Q: What does SevenNet-0 (machine-learned potential) give for rhombohedral Pd4Cu3 in R3, no. 146?
A: The formation energy per atom is -0.07 eV per atom.

Task: estimate the r2SCAN meta-GGA result for monoclinic Zr2CrMn2Fe in C2/m, no. 12 (remark: doubtful).
Answer: formation energy per atom -0.12 eV per atom

Q: What does HSE06 hybrid DFT give for orthorhombic CuSbSe in Pmn21, no. 31 (remark: doubtful: it includes the strain energy of another functional's geometry)?
A: The formation energy per atom is -0.09 eV per atom.

Task: estimate the GGA-PBEsol result for cubic TiAuAl in F-43m, no. 216.
Answer: formation energy per atom -0.46 eV per atom

Task: estimate the DFT-LDA result for triclinic Ru3As7P5 in P1, no. 1 (remark: doubtful: it includes the strain energy of another functional's geometry).
Answer: formation energy per atom -0.29 eV per atom

Q: What does GGA-PBEsol give for monoclinic Mg3PI3 in Pm, no. 6?
A: The formation energy per atom is -0.94 eV per atom.

Q: What does PET-MAD-S 1.6 (machine-learned potential) give for rhombohedral MgAgF3 in R-3, no. 148?
A: The formation energy per atom is -2.75 eV per atom.

Task: estimate the r2SCAN meta-GGA result for tetragonal SrCa2Zn3 in P4/mmm, no. 123.
Answer: formation energy per atom -0.20 eV per atom

Task: estimate the vdW-DF3-opt1 result for monoclinic Sb2Te5 in C2/m, no. 12.
Answer: formation energy per atom 0.04 eV per atom

Task: estimate the HSE06 hybrid DFT result for Au2Sb in P63/mmc (remark: doubtful: it includes the strain energy of another functional's geometry).
Answer: formation energy per atom 0.06 eV per atom

Task: estimate the r2SCAN meta-GGA result for tetragonal TiVPd2Si4 in P4/mmm, no. 123.
Answer: formation energy per atom -0.38 eV per atom

Task: estimate the HSE06 hybrid DFT result for rhombohedral YZnAsO in R-3m, no. 166.
Answer: formation energy per atom -1.97 eV per atom